With LDA, we obtain for TaGa in Cmmm (+3% [010] uniaxial strain) an atomic volume of 16.0 Å³ per atom.

Calculations on Ni7PdSi8 in Pm ((010) biaxial strain, ε = +1%) with GFN1-xTB (tight binding) (remark: doubtful: it relaxed to a cell whose proportions differ from the given one's by over 8%) yield a total energy per atom referenced to zero strain of 1.220 meV/atom and a mean in-plane stress (negative in compression) of 0.910 GPa.

Calculations on Sn5C4Ge in R3m (-0.75% biaxial strain in the (0001) plane) with rev-vdW-DF2 yield an atomic volume of 18.2 Å³ per atom.

With PBE+U, we obtain for VTaRb2O6 in C2/m an atomic volume of 16.3 Å³ per atom.

Calculations on PtSn4-type Sn4Ir ((001) biaxial strain, ε_∥ = +1.5%, ε_⊥ = 0) with r²SCAN yield a DOS within ~0.2 eV of E_F of 0.360 states/eV per atom and a mean in-plane stress (negative in compression) of 2.687 GPa.

With r²SCAN, we obtain for PbAgCoFe in F-43m (remark: doubtful) a DOS within ~0.2 eV of E_F of 0.810 states/eV per atom and a DOS spin polarization near E_F of -73.52 %.

Calculations on SrMgFeH6 in F-43m with MACE-MPA-0+D3(BJ) (machine-learned potential) yield an atomic volume of 8.9 Å³ per atom.

With rSCAN, we obtain for LiCsO in Cmcm an effective mass of electrons of 0.46 m0.